First-principles data

Within ωB97M-V//r2SCAN+rVV10, the reaction O-[C3H9Si]* + SiH2I2 → O-SiH2I* + [C3H9Si]I at a full inhibitor layer of (dimethylamino)trimethylsilane (bound by SiMe3(NMe2) + H* → SiC3H9* + C2H7N; 0.7 per nm²) on methylated amorphous SiO2 (a model of SiOCH), with 2.8 Si-CH3 and 1.4 OH per nm² (1.45 nm² cell) (remark: not checked against measurements; one patch of a glass that a learned potential made; the slab may have a lower form) is found to have a TS energy relative to separated reactants of 1.71 eV, an activation barrier relative to the adsorbed state of 2.35 eV, a reaction energy from the separated reactants to the adsorbed products of -0.47 eV and a reaction energy from the separated reactants to the separated products of 0.02 eV.